{"compound": "NaCr3O8", "space_group": "C2/m", "method": "r2SCAN+U", "Na-projected mean phonon frequency [cm⁻¹]": 164, "Cr-projected mean phonon frequency [cm⁻¹]": 398, "O-projected mean phonon frequency [cm⁻¹]": 452}
{"compound": "Ni₂PtSi₄", "space_group": "R3̄m", "method": "DFT (r2SCAN)", "Ni-projected mean phonon frequency [cm⁻¹]": 233, "Pt-projected mean phonon frequency [cm⁻¹]": 99, "Si-projected mean phonon frequency [cm⁻¹]": 294}
{"compound": "AgFeF5", "space_group": "C2/c", "method": "r2SCAN+U", "Ag-projected mean phonon frequency [cm⁻¹]": 147, "Fe-projected mean phonon frequency [cm⁻¹]": 284, "F-projected mean phonon frequency [cm⁻¹]": 275}
{"compound": "PuBr3-type NdBr₃", "method": "r2SCAN+rVV10", "Nd-projected mean phonon frequency [cm⁻¹]": 109, "Br-projected mean phonon frequency [cm⁻¹]": 114}